{"compound": "4H-carborundum", "system": "point defect Ga(C), 4H, C(h) site, q = +2, 3 unpaired e⁻, no phonon–carrier scattering, defect density 1e20 cm⁻³, RTA at 300 K", "method": "PBEsol (partly with r2SCAN force constants) + T-matrix and Boltzmann transport", "remark": "the same calculation in r2SCAN missed its lab check on dopants that give free carriers; the defect's scattering is probably a little low; leaves out scattering by the defect's spin or reorientation; from a small supercell, whose images affect the defect strongly", "phonon frequency (below which 50% of the heat is carried) [THz]": 2.6, "phonon mean free path (below which 50% of the heat is carried) [nm]": 1200}